## SnPd₅ in #155
PBEsol results
electronic density of states near the Fermi level (within about 0.2 eV): 0.634 states/eV per atom
arithmetic mean of the Voigt and Reuss shear moduli: 51.45 GPa
Young's modulus (Voigt–Reuss–Hill average): 141.5 GPa
elastic stiffness constant C11: 271.3 GPa
elastic stiffness constant C12: 167.4 GPa
elastic stiffness constant C13: 131.8 GPa

## MoZrS₂Te₂ in #156
r2SCAN results
electronic density of states near the Fermi level (within about 0.2 eV): 0.272 states/eV per atom